Computed values

[PBEsol ΔSCF on r²SCAN+rVV10 geometries] dehydrated amorphous SiO2 with strained, exposed Si sites and 1.4 free OH/nm², C atom (in C2H6N; bonded to 3 H and N; one of 2 alike) of reacted SiH(NMe2)3 (split into C4H13N2Si (on O) and C2H6N (on Si)), at a coverage of 0.69/nm² (remark: not checked against measurements; one small patch, and a learned potential made the glass; the surface is metastable, as it has a lower form; other products may be lower): C 1s binding energy shift with respect to C bound to 3 H and one N in gaseous tris(dimethylamino)silane = 0.39 eV
[RPBE ΔSCF on r²SCAN+rVV10 geometries] Ru(0001), with a quarter layer of O in hcp hollows (2×2), C atom (bonded to H and 2 N; C-N 1.34 Å) of intact adsorbed 1,2,4-triazole, coverage 0.99 per nm² (remark: not checked against measurements): core-level C 1s binding-energy shift (relative to C bonded to H and 2 N in gaseous triazole, 1.32 and 1.36 Å from its heavy neighbours, after adding the adsorbate-free surface's work function) = -1.48 eV
[PBEsol ΔSCF on r²SCAN+rVV10 geometries] pristine Mo(110), C atom (bonded to 2 H and 2 C; one of 2 alike) of intact adsorbed BuSH, at a coverage of 0.89/nm² (remark: not checked against measurements; at best metastable, as a reacted form is lower; the hole is probably overscreened in this small cell; a charge-transfer final state, so the main line may lie higher): core-level C 1s binding-energy shift (relative to C bonded to 2 H and 2 C in gaseous BuSH, 1.52 and 1.53 Å from its heavy neighbours, after adding the adsorbate-free surface's work function) = -0.89 eV
[HSE06 ΔSCF on r²SCAN+rVV10 geometries] aminated monoclinic HfO2(001), with 3.8 bridging NH2 and 3.8 bridging OH per nm², C atom (in C3H9Si; bonded to 3 H and Si; one of 3 alike) of the adsorbed product of the step N-H* + SiMe3(NMe2) → N-SiMe3* + HNMe2, coverage 0.95 per nm² (remark: not checked against measurements; the surface is metastable, as it has a lower form; the product may have lower forms): EB(C 1s) − EB(C 1s of C bonded to 3 H and one Si in SiMe3(NMe2) gas) = -1.19 eV
[HSE06 ΔSCF on r²SCAN+rVV10 geometries] amorphous Al2O3 with a surface OH density of 7.2 nm⁻², C atom (bonded to 2 H, C and Al; C-C 1.54 Å, C-Al 2.02 Å) of intact adsorbed AlEt3, at a coverage of 0.90/nm² (remark: not checked against measurements; one small patch, and a learned potential made the glass; the surface is metastable, as it has a lower form): ΔBE(C 1s) vs. C bonded to 2 H, C and Al in AlEt3(g) = -1.26 eV